Simulation summary

formula  case  theory  density of states within about 0.2 eV of the Fermi energy [states/eV per atom]  ⟨v_F⟩ [10⁵ m/s]  energy relative to the unstrained structure [meV atom⁻¹]  uniaxial normal stress (compression negative) [GPa]
rock-salt ZrN  uniaxial strain ∥ [001]: +2.4%  revTPSS  0.338  9.934  10.32  11.16